Calculated properties

Q: What does DD-PBE0 on HSE06 geometries give for Mg on Hf's site next to Si on Hf's site in HfZrO4 [Pc] (polar orthorhombic phase, Hf and Zr in alternate (001) planes, charge -1, spin 1/2, about C1 symmetry, nucleus: Zr with 7 O at 2.10 to 2.22 Å, 2.15 Å from the atom with the most spin) (remark: this charge is never the stable one; the sign means little, as η is near 1)?
A: The quadrupole coupling eQVzz/h of ⁹¹Zr is -18.7 MHz.

Q: What does r²SCAN on HSE06 geometries give for the vacancy–aluminum complex (Va_O–Al_Si) in zircon (ZrSiO4) (charge +2, spin 1/2, about C1 symmetry, nucleus: Zr with 8 O at 2.10 to 2.28 Å, 2.24 Å from the atom with the most spin)?
A: The quadrupole coupling eQVzz/h of ⁹¹Zr is 10.3 MHz and the net spin on the atom (in its Voronoi cell) is -0.013 electrons.

Task: estimate the r²SCAN on HSE06 geometries result for Pb on Zr's site in monoclinic ZrO2 [P21/c] (charge -1, spin 1/2, about C1 symmetry, nucleus: Zr with 7 O at 2.00 to 2.28 Å, 3.95 Å from the atom with the most spin) (remark: this charge is never the stable one).
Answer: quadrupole coupling eQVzz/h of ⁹¹Zr -27.4 MHz and net spin on the atom (in its Voronoi cell) 0.010 electrons

Q: What does HSE06 give for F on O's site next to Zr on Y's site in cubic Y2O3 [Ia-3] (charge +1, spin 1/2, on the Y site with 6 O at a mean 2.28 Å, about C1 symmetry, nucleus: Zr with 5 O at 2.06 to 2.25 Å, part of the defect and with the most spin) (remark: not checked against measurements)?
A: The quadrupole coupling eQVzz/h of ⁹¹Zr is -82.1 MHz and the field-gradient asymmetry η is 0.16.

Q: What does PBEsol on HSE06 geometries give for the zirconium–hafnium complex (Zr_La–Hf_La) in A-type La2O3 (charge +1, spin 1/2, about Cs symmetry, nucleus: Zr with 5 O at 2.05 to 2.16 Å, part of the defect and with the most spin) (remark: this charge is never the stable one; the sign means little, as η is near 1)?
A: The quadrupole coupling eQVzz/h of ⁹¹Zr is 45.7 MHz.

Task: estimate the HSE06 result for Hf on Si's site next to Zr on Si's site in alpha-quartz SiO2 [P3221] (charge +1, spin 1/2, about C1 symmetry, nucleus: Zr with 6 O at 1.90 to 2.82 Å, part of the defect, 2.19 Å from the atom with the most spin).
Answer: quadrupole coupling eQVzz/h of ⁹¹Zr -64.2 MHz, field-gradient asymmetry η 0.51, net spin on the atom (in its Voronoi cell) -0.020 electrons, net s spin on the atom (in its PAW sphere) -0.004 electrons, net p spin on the atom (in its PAW sphere) -0.001 electrons and net d spin on the atom (in its PAW sphere) -0.015 electrons

Task: estimate the DD-PBE0 on HSE06 geometries result for the zirconium–scandium complex (Zr_Al–Sc_Al) in wurtzite AlN [P63mc] (charge 0, spin 1/2, about C1 symmetry, nucleus: Zr with 4 N at 2.04 to 2.12 Å, part of the defect and with the most spin) (remark: not checked against measurements).
Answer: quadrupole coupling eQVzz/h of ⁹¹Zr 33.1 MHz